DFT results

When an orthorhombic titanium monosilicide (210)/bcc tungsten(100) junction is calculated with r2SCAN+rVV10, the work per unit area to separate the interface into two free surfaces is 4.31 J/m2, the shortest nearest-neighbour distance across the interface is 2.39 Å and the contact potential difference (CPD) is 0.0230 eV. We ran HSE06+SOC on indium phosphide/Al0.1875In0.8125As on Al0.1875In0.8125As(001) and found that its barrier height for electrons going from the first layer to the second layer is -0.217 eV, its barrier height for holes going from the first layer to the second layer is -0.224 eV, its computed bandgap of the first layer is 1.16 eV and its computed bandgap of the second layer is 0.717 eV. We ran r2SCAN+rVV10 on a trigonal Sb2Te(0001)/β′-TaRu(101) junction and found that its work per unit area to separate the interface into two free surfaces is 1.79 J/m2, its shortest nearest-neighbour distance across the interface is 2.62 Å and its contact potential difference (CPD) is -0.250 eV. We ran HSE06+SOC on GaSb/GaAs0.4375Sb0.5625 on GaSb(001) and found that its barrier height for electrons going from the first layer to the second layer is -0.414 eV, its barrier height for holes going from the first layer to the second layer is 0.0581 eV, its computed bandgap of the first layer is 0.589 eV and its computed bandgap of the second layer is 0.234 eV. We ran r2SCAN+rVV10 with HSE06 band edges on a germanium diiodide/In2Se3-tet heterobilayer and found that its barrier height for electrons going from the bottom layer to the top layer is 0.385 eV. When monolayer Bi2Te3 on TiTe2 is calculated with r2SCAN+rVV10 with HSE06 band edges (remark: this method failed a lab check: a barrier's change between two contacts, against spectra), the p-SBH is 0.713 eV. We ran r2SCAN+rVV10 on a fluorite-type PtIn2(110)/rhombohedral nickel subsulfide (01-12) junction, fit 4 and found that its shortest nearest-neighbour distance across the interface is 2.37 Å and its contact potential difference (CPD) is -0.189 eV. We ran r2SCAN+rVV10 on P63/mmc BN(0001) on P63mc AlN(10-10) and found that its work per unit area to separate the interface into two free surfaces is 0.521 J/m2, its shortest nearest-neighbour distance across the interface is 1.64 Å and its potential step due to the interface dipole is -0.0889 eV.